Simulation summary

orthorhombic MnPt2Zn8(010) slab in Immm, No. 71, 7.0 Å film
functional: PBEsol
remark: not the ground state
near-Fermi-level density of states (DOS, window half-width ≈ 0.2 eV): 0.439 states/eV per atom
spin polarization ratio near the Fermi energy: -11.15 %
largest local spin magnetic moment μ_spin: 3.563 μB

Mg6AuGa, (100) film, about 7 Å thick ({110} on the underlying tetragonal axes), with Al for the outermost Mg
functional: PBEsol
remark: doubtful
near-Fermi-level density of states (DOS, window half-width ≈ 0.2 eV): 0.552 states/eV per atom

tetragonal LaTi2Ga4(100) slab in I4/mmm, No. 139, 6.8 Å film
functional: r2SCAN
near-Fermi-level density of states (DOS, window half-width ≈ 0.2 eV): 1.074 states/eV per atom

Co8Al in I4/mmm, (001) surface, 3.5 Å film
functional: HSE06
remark: doubtful: the cells may be in different spin or electronic states, so their differences needn't come from the stated change
near-Fermi-level density of states (DOS, window half-width ≈ 0.2 eV): 0.161 states/eV per atom
spin polarization ratio near the Fermi energy: 84.53 %
largest local spin magnetic moment μ_spin: 2.192 μB

trigonal Y3C2(11-20) slab in P-3m1, No. 164, 5.4 Å film
functional: PBEsol
near-Fermi-level density of states (DOS, window half-width ≈ 0.2 eV): 0.804 states/eV per atom

monoclinic YAu3Ga2(100) slab in C2/m, No. 12, 15.2 Å film
functional: r2SCAN
remark: doubtful
near-Fermi-level density of states (DOS, window half-width ≈ 0.2 eV): 0.350 states/eV per atom

orthorhombic Ag2In(001) slab in Cmcm, No. 63, 4.8 Å film
functional: r2SCAN+SOC
remark: doubtful
near-Fermi-level density of states (DOS, window half-width ≈ 0.2 eV): 0.449 states/eV per atom

monoclinic Pd3Se4(001) slab in C2/m, No. 12, 11.1 Å film
functional: r2SCAN+D3(BJ)
near-Fermi-level density of states (DOS, window half-width ≈ 0.2 eV): 0.535 states/eV per atom

trigonal NiSiP2(11-20) slab in P3m1, No. 156, 3.4 Å film
functional: HSE03
near-Fermi-level density of states (DOS, window half-width ≈ 0.2 eV): 0.384 states/eV per atom

RuB2, (110) film, about 7 Å thick
functional: rMGGAC
near-Fermi-level density of states (DOS, window half-width ≈ 0.2 eV): 0.325 states/eV per atom

La3P2S in P-3m1, (11-20) surface, 10.5 Å film
functional: TM
near-Fermi-level density of states (DOS, window half-width ≈ 0.2 eV): 0.255 states/eV per atom

tetragonal Mg2RhAu(110) slab in P4/mmm, No. 123, 9.1 Å film
functional: HSE06
near-Fermi-level density of states (DOS, window half-width ≈ 0.2 eV): 0.280 states/eV per atom

tetragonal Zr6MoRh(100) slab in I4/mmm, No. 139, 4.6 Å film
functional: r2SCAN+D3(BJ)-ATM
near-Fermi-level density of states (DOS, window half-width ≈ 0.2 eV): 1.090 states/eV per atom

ScRuNiZn in F-43m
functional: BLYP
near-Fermi-level density of states (DOS, window half-width ≈ 0.2 eV): 0.662 states/eV per atom
mean carrier speed at the Fermi energy: 3.991 10⁵ m/s

Co3Si in Pmmn, (100) surface, 7.9 Å film
functional: r2SCAN
near-Fermi-level density of states (DOS, window half-width ≈ 0.2 eV): 0.569 states/eV per atom
spin polarization ratio near the Fermi energy: -45.80 %
largest local spin magnetic moment μ_spin: 1.723 μB

MnPd4 in I4/m
functional: HSE06
remark: not the ground state
near-Fermi-level density of states (DOS, window half-width ≈ 0.2 eV): 0.376 states/eV per atom
spin polarization ratio near the Fermi energy: -54.10 %
largest local spin magnetic moment μ_spin: 4.493 μB